DFT results

Task: estimate the r2SCAN result for Sr₂Mg₃Pd₂ (C2/m).
Answer: formation energy -0.47 eV per atom

Task: estimate the r2SCAN+rVV10 result for C₁₂H₃₆Cl₃CrO₆S₆ (R3̄).
Answer: magnetisation 0.053 T

Task: estimate the r2SCAN result for HfCrZn₁₁ (C2/m).
Answer: mean Bader charge (Hf) 1.46 e, mean Bader charge (Cr) 0.43 e and mean Bader charge (Zn) -0.17 e

Task: estimate the r2SCAN result for Y2ScZrN4 (P2/m) (remark: metallic, and in good metals electrons carry most of the heat).
Answer: bulk over shear modulus 1.35, longitudinal sound speed 8.28 km/s, transverse sound speed 5.05 km/s, mean sound speed 5.58 km/s, Debye temperature 706 K and minimum lattice thermal conductivity 1.8 W/(m K)